## atomic O adsorbed on α-cristobalite SiO2(101) with 4.9 Si-H per nm², coverage 0.61 per nm², reacted: OH (with H from the surface, on Si)
rev-vdW-DF2//r2SCAN+rVV10 results
remark: not checked against measurements; other products may be lower
reactive adsorption energy from the gas (negative if exothermic): -6.51 eV

## tricarbonyl(1,3-cyclohexadiene)ruthenium adsorbed on bare β-Mo2N(001), coverage 0.69 per nm², reacted: split into RuC8H8O2 (on Mo and N) and CO (on Mo), 1 Ru-C bond opened
rev-vdW-DF2 results
remark: the same calculation in r2SCAN+rVV10 missed its lab check; the surface is metastable, as it has a lower form; other products may be lower
reactive adsorption energy from the gas (negative if exothermic): -3.91 eV

## SiCl2 adsorbed on Si(100)-(2×1), with one OH and one H on each dimer, and every OH on the same side of the row, coverage 0.85 per nm², reacted: SiOHCl2 (with OH from the surface, on Si)
RPBE-D3//r2SCAN+rVV10 results
remark: not checked against measurements; other products may be lower
reactive adsorption energy from the gas (negative if exothermic): -2.27 eV

## InCl<sub>3</sub> adsorbate on a bare germanium (100) substrate, p(2×2) buckled-dimer surface, coverage 0.78 per nm², reacted: split into In (unbound) and 3 × Cl (on Ge), 3 In-Cl bonds opened
rev-vdW-DF2//r2SCAN+rVV10 results
remark: the same calculation in r2SCAN+rVV10 missed its lab check; counts from the monomer, though the vapour can be largely dimers; other products may be lower
reactive adsorption energy from the gas (negative if exothermic): -2.91 eV

## CoCp(CO)2 adsorbed on bare Ru(0001), coverage 0.99 per nm², reacted: split into CoC6H5O (on Ru) and CO (on Ru), 1 Co-C bond opened
r2SCAN+rVV10 results
remark: this method missed its lab check; other products may be lower
reactive adsorption energy from the gas (negative if exothermic): -4.27 eV

## EtCOOH adsorbed on Si0.5Ge0.5(100)-(2×1), with one H on each dimer atom, coverage 0.82 per nm², reacted: C3H7O2 (with H from the surface, on Si)
RPBE-D3//r2SCAN+rVV10 results
remark: not checked against measurements; one random arrangement of the alloy; other products may be lower
reactive adsorption energy from the gas (negative if exothermic): -0.85 eV

## GaMe3 adsorbed on bare NiSi(010), in the setting Pnma, whose b is the shortest axis, coverage 0.89 per nm², reacted: split into GaCH3 (on Ni and Si) and 2 × CH3 (on Si), 2 Ga-C bonds opened
rev-vdW-DF2 results
remark: not checked against measurements; the thin slab distorts; the surface is metastable, as it has a lower form; other products may be lower
reactive adsorption energy from the gas (negative if exothermic): -2.54 eV

## CO2 adsorbed on amorphous Al2O3 with 7.2 OH per nm², coverage 0.90 per nm², reacted: CHO3 (with OH from the surface, on Al)
r2SCAN+rVV10 results
remark: not checked against measurements; one small patch, and a learned potential made the glass; the surface is metastable, as it has a lower form; other products may be lower
reactive adsorption energy from the gas (negative if exothermic): -0.72 eV

## atomic N adsorbed on the clean GaN(10-10) surface, coverage 1.01 per nm², reacted: N2 (with N from the surface, unbound)
HSE06-D3//r2SCAN+rVV10 results
remark: not checked against measurements; other products may be lower
reactive adsorption energy from the gas (negative if exothermic): -3.39 eV

## Zr(NMe2)4 adsorbed on amorphous HfO2 with 6.7 OH per nm², coverage 0.84 per nm², reacted: ZrC8H25N4 (with H from the surface, on Hf and O)
ωB97M-V//r2SCAN+rVV10 results
remark: not checked against measurements; one small patch, and a learned potential made the glass; other products may be lower
reactive adsorption energy from the gas (negative if exothermic): -3.16 eV

## BuSH adsorbed on bare Mo(110), coverage 0.89 per nm², reacted: split into C4H9S (on Mo) and H (on Mo), 1 S-H bond opened
vdW-DF2 results
remark: the same calculation in r2SCAN+rVV10 missed its lab check; other products may be lower
reactive adsorption energy from the gas (negative if exothermic): -2.62 eV

## SiMeCl3 adsorbed on bare anatase TiO2(101), coverage 0.86 per nm², reacted: split into SiCH3Cl2 (on O and Ti) and Cl (on Ti), 1 Si-Cl bond opened
rev-vdW-DF2//r2SCAN+rVV10 results
remark: not checked against measurements; other products may be lower
reactive adsorption energy from the gas (negative if exothermic): -1.44 eV

## HF on amorphous InGaZnO<sub>4</sub> with 6.9 OH/nm², coverage 0.86 per nm², reacted: split into F (on Ga) and H (on O), 1 F-H bond opened
ωB97M-V//r2SCAN+rVV10 results
remark: not checked against measurements; one small patch, and a learned potential made the glass; the surface is metastable, as it has a lower form; other products may be lower
reactive adsorption energy from the gas (negative if exothermic): -1.66 eV

## MeSO3H adsorbed on TiN(111), with a full layer of O in the places of the next N, coverage 1.08 per nm², reacted: split into CH3SO3 (on Ti) and H (on O), 1 O-H bond opened
vdW-DF2 results
remark: not checked against measurements; an idealized termination; other products may be lower
reactive adsorption energy from the gas (negative if exothermic): -2.02 eV

## CO<sub>2</sub>/wz-ZnO(10-10), hydroxylated (terminal OH: 3.0 nm⁻², bridging OH: 3.0 nm⁻², H<sub>2</sub>O: 3.0 nm⁻²), coverage 0.75 per nm², reacted: CHO3 (with OH from the surface, on Zn)
HSE06-D3//r2SCAN+rVV10 results
remark: not checked against measurements; other products may be lower
reactive adsorption energy from the gas (negative if exothermic): -0.67 eV

## MoO<sub>2</sub>Cl<sub>2</sub> on unpassivated, bare Al(111), coverage 0.91 per nm², reacted: split into MoCl (on Al), 2 × O (on Al) and Cl (on Al), 2 Mo-O and 1 Mo-Cl bonds opened
r2SCAN+rVV10 results
remark: this method missed its lab check; other products may be lower
reactive adsorption energy from the gas (negative if exothermic): -3.47 eV

## MoCl<sub>5</sub>/CoSi<sub>2</sub>(111) adsorption system, bare substrate with Si-Co-Si trilayer termination, coverage 0.91 per nm², reacted: split into MoCl3 (on Co and Si), Cl (on Co and Si) and Cl (on Si), 2 Mo-Cl bonds opened
rev-vdW-DF2 results
remark: not checked against measurements; other products may be lower
reactive adsorption energy from the gas (negative if exothermic): -4.64 eV

## CF<sub>3</sub>COOH on H-covered Co(0001) (θ_H = 1 ML, fcc hollows), coverage 1.19 per nm², reacted: C2H2O2F3 (with H from the surface, on Co)
rev-vdW-DF2 results
remark: not checked against measurements; other products may be lower
reactive adsorption energy from the gas (negative if exothermic): -0.29 eV

## AsH<sub>3</sub> on unpassivated, bare Pt(111), coverage 0.94 per nm², reacted: split into As (on Pt) and 3 × H (on Pt), 3 As-H bonds opened
rev-vdW-DF2 results
remark: the same calculation in r2SCAN+rVV10 missed its lab check; other products may be lower
reactive adsorption energy from the gas (negative if exothermic): -3.73 eV

## TiCl<sub>4</sub>/r-GeO<sub>2</sub>(110) (clean), coverage 0.93 per nm², reacted: split into TiCl3 (on Ge and O) and Cl (on Ge), 1 Ti-Cl bond opened
ωB97M-V//r2SCAN+rVV10 results
remark: not checked against measurements; depends on the slab's thickness; other products may be lower
reactive adsorption energy from the gas (negative if exothermic): -2.19 eV

## H<sub>2</sub>O adsorption on the pristine 2×1 diamond(100) surface with symmetric dimers, coverage 0.99 per nm², reacted: split into OH (on C) and H (on C), 1 O-H bond opened
HSE06-D3//r2SCAN+rVV10 results
remark: the same calculation in r2SCAN+rVV10 missed its lab check; other products may be lower
reactive adsorption energy from the gas (negative if exothermic): -3.33 eV

## clean beta-phase Ga<sub>2</sub>O<sub>3</sub>(010) substrate after H<sub>2</sub>O<sub>2</sub> adsorption, coverage 0.73 per nm², reacted: split into O2 (on Ga) and 2 × H (on O), 2 O-H bonds opened
r2SCAN+rVV10 results
remark: the surface is metastable, as it has a lower form; other products may be lower
reactive adsorption energy from the gas (negative if exothermic): -3.40 eV

## HCl adsorbed on AlN(0001), with three F for every four top Al atoms, coverage 1.00 per nm², reacted: split into Cl (on Al) and H (on F), 1 Cl-H bond opened
rev-vdW-DF2//r2SCAN+rVV10 results
remark: not checked against measurements; the slab has an unscreened polarization field; other products may be lower
reactive adsorption energy from the gas (negative if exothermic): -1.07 eV

## acetic acid adsorbed on bare hexagonal La2O3(0001), coverage 0.83 per nm², reacted: split into C2H3O2 (on La) and H (on O), 1 O-H bond opened
HSE06-D3//r2SCAN+rVV10 results
remark: other products may be lower
reactive adsorption energy from the gas (negative if exothermic): -1.93 eV

## XeF<sub>2</sub> adsorbed on the (0001) face of β-Si<sub>3</sub>N<sub>4</sub> carrying 6.0 × 10¹⁴ cm⁻² OH and 6.0 × 10¹⁴ cm⁻² NH, coverage 0.67 per nm², reacted: split into Xe (unbound), F (on Si) and F (unbound), 2 Xe-F bonds opened
RPBE-D3//r2SCAN+rVV10 results
remark: not checked against measurements; the surface is metastable, as it has a lower form; other products may be lower
reactive adsorption energy from the gas (negative if exothermic): -1.44 eV

## atomic F adsorbed on hydroxylated MgO(111), with 13.1 bridging OH per nm², coverage 1.09 per nm², reacted: on 3 Mg, HO came loose from the slab, and in the surface 3 Mg-O bonds opened
HSE06-D3//r2SCAN+rVV10 results
remark: not checked against measurements; other products may be lower
reactive adsorption energy from the gas (negative if exothermic): -2.17 eV

## Co(CO)<sub>3</sub>(NO) on unpassivated, bare Ir(111), coverage 0.98 per nm², reacted: split into CoC2NO3 (on Ir) and CO (on Ir), 1 Co-C bond opened
rev-vdW-DF2 results
remark: the same calculation in r2SCAN+rVV10 missed its lab check; other products may be lower
reactive adsorption energy from the gas (negative if exothermic): -3.44 eV

## SiCl2 adsorbed on bare C54-TiSi2(001), coverage 0.64 per nm², reacted: split into Si (on Si and Ti) and 2 × Cl (on Ti), 2 Si-Cl bonds opened
rev-vdW-DF2 results
remark: not checked against measurements; the thin slab distorts; the surface is metastable, as it has a lower form; other products may be lower
reactive adsorption energy from the gas (negative if exothermic): -4.35 eV

## H<sub>2</sub>S on unpassivated, bare Ta(110), coverage 0.81 per nm², reacted: split into S (on Ta) and 2 × H (on Ta), 2 S-H bonds opened
rev-vdW-DF2 results
remark: the same calculation in r2SCAN+rVV10 missed its lab check; other products may be lower
reactive adsorption energy from the gas (negative if exothermic): -5.45 eV